YRe$_{2}$SiC [No. 63] by r²SCAN → density of states N(E) averaged over approximately E$_{F}$ ± 0.2 eV 0.424 states/eV per atom
Au$_{2}$GaSb [No. 31], on the lattice of Pt2GaSb by GGA-PBE → density of states N(E) averaged over approximately E$_{F}$ ± 0.2 eV 0.372 states/eV per atom
Ag$_{3}$Sb [No. 25], +1% biaxial strain in the (001) plane, other dimensions held by GGA-PBE → density of states N(E) averaged over approximately E$_{F}$ ± 0.2 eV 0.281 states/eV per atom
PtSb [No. 194], on the lattice of PtBi by GGA-PBE → density of states N(E) averaged over approximately E$_{F}$ ± 0.2 eV 0.535 states/eV per atom, average band velocity magnitude at E$_{F}$ 7.741 10⁵ m/s, unscreened plasma energy averaged over polarisation directions 6.446 eV, Drude ħω_p (ab-plane component) 6.700 eV, free-carrier plasma energy in the c direction 5.905 eV, bulk resistivity × MFP, directional mean 10.43 10⁻¹⁶ Ω m²
MoAlGe [No. 153], +1.2% biaxial strain in the (0001) plane by GGA-PBEsol → density of states N(E) averaged over approximately E$_{F}$ ± 0.2 eV 0.581 states/eV per atom, energy relative to the unstrained structure 4.709 meV atom⁻¹, average in-plane stress (tensile positive) 4.238 GPa
Sr$_{2}$Cu$_{2}$SiGe [No. 25] by GGA-PBE → density of states N(E) averaged over approximately E$_{F}$ ± 0.2 eV 0.577 states/eV per atom
CoNi$_{2}$Al$_{6}$ [No. 139] by GGA-PBEsol → density of states N(E) averaged over approximately E$_{F}$ ± 0.2 eV 0.539 states/eV per atom
D023 HfAl$_{3}$ [No. 139], +2% uniaxial strain along [001] by LDA → density of states N(E) averaged over approximately E$_{F}$ ± 0.2 eV 0.264 states/eV per atom
In$_{6}$GeS [No. 187], at 1 GPa by GGA-PBE → density of states N(E) averaged over approximately E$_{F}$ ± 0.2 eV 0.423 states/eV per atom
FeSi [No. 194], started as wurtzite by GGA-PBE → density of states N(E) averaged over approximately E$_{F}$ ± 0.2 eV 0.934 states/eV per atom, average band velocity magnitude at E$_{F}$ 1.772 10⁵ m/s, max. atomic spin moment m$_{s}$ 0.000 Bohr magnetons, electron spin polarization in an energy window around E$_{F}$ -54.24 %
La$_{2}$AuZn [No. 123] by SCAN → density of states N(E) averaged over approximately E$_{F}$ ± 0.2 eV 0.721 states/eV per atom, average band velocity magnitude at E$_{F}$ 4.052 10⁵ m/s
PtFe [No. 123] by GGA-PBE → density of states N(E) averaged over approximately E$_{F}$ ± 0.2 eV 1.032 states/eV per atom, electron spin polarization in an energy window around E$_{F}$ -2.50 %, max. atomic spin moment m$_{s}$ 2.709 Bohr magnetons [measured: PtFe (CuAuI type, P4/mmm): ordered moment 2.8 μB (for Fe, 300 K, ordered, moment parallel to c, neutron diffraction)]